Calculated properties

At the transition-state theory on r²SCAN+rVV10 level, HfCl4 adsorbed on a full inhibitor layer of butyl(dimethylamino)dimethylsilane (bound by SiMe2(nBu)(NMe2) + H* → SiC6H15* + C2H7N; 2.1 per nm²), less one molecule per cell, on OH-terminated amorphous SiO2 (4.1 OH nm⁻²) (A = 1.45 nm², P = 10 Pa) (remark: not checked against measurements; one patch of a glass that a learned potential made; the slab has a lower form; with estimated vibrations) shows a base-10 logarithm of the equilibrium fractional coverage of the intact adsorbate at 250 °C, without reactions of -4.6.
According to transition-state theory on optB88-vdW//r²SCAN+rVV10, (dimethylamino)trimethylsilane adsorbed on clean W(110) surface (A = 1.13 nm², P = 10 Pa) (remark: not checked against measurements) has a base-10 logarithm of the equilibrium fractional coverage of the intact adsorbate at 250 °C, without reactions of -4.2.
At the transition-state theory on optB88-vdW//r²SCAN+rVV10 level, tetrakis(dimethylamido)titanium adsorbed on a full inhibitor layer of acetic acid (bound by AcOH → C2H3O2* + ½ H2; 7.6 per nm²), less one molecule per cell, on clean Ru(0001) surface (A = 1.57 nm², P = 10 Pa) (remark: not checked against measurements; with estimated vibrations) shows a base-10 logarithm of the equilibrium fractional coverage of the intact adsorbate at 250 °C, without reactions of -8.5.
According to transition-state theory on r²SCAN+rVV10, HfCl4 adsorbed on a full inhibitor layer of 2,2,6,6-tetramethyl-3,5-heptanedione (enol) (bound by Hthd + NH2* → C11H19O2* + NH3; 1.7 per nm²) on amorphous Si3N4 surface with 4.3 NH2 nm⁻² and 4.3 NH nm⁻² (A = 1.16 nm², P = 10 Pa) (remark: not checked against measurements; one patch of a glass that a learned potential made; the slab has a lower form; with estimated vibrations) has a base-10 logarithm of the equilibrium fractional coverage of the intact adsorbate at 250 °C, without reactions of -9.5.